First-principles data

PBEsol run on (100) stannite CuZn2InS4 surface, d_slab = 13.6 Å finished: calculated band gap = 1.27 eV
PBEsol+D3(BJ) run on In7GaSe5S3 in Pm, two-dimensional (2D) nanosheet, 1L nanosheet finished: calculated band gap = 1.68 eV